compound; case; method; mean QTAIM charge q(N) of 2 atoms 1.8 Å from the centre of the defect [e]; mean QTAIM charge q(Si) of 2 atoms 2.2 Å from the centre of the defect [e]; Bader charge on a single N atom at 2.4 Å from the defect centre, the lower of 2 distinct values there [e]; net Bader charge of one nitrogen atom located 2.4 Å from the center of the defect, for the higher-valued of 2 kinds of site there [e]; Q_N (Bader, single atom at r = 2.6 Å from the defect centre) [e]; Q_N (Bader, single atom at r = 2.7 Å from the defect centre) [e]
β-Si3N4; pair made of a H interstitial defect and a Ti atom occupying a Si lattice site (H_i–Ti_Si), net charge -1 e; DFT-r2SCAN; -2.08; 3.09; -2.30; -2.09; -2.31; -2.12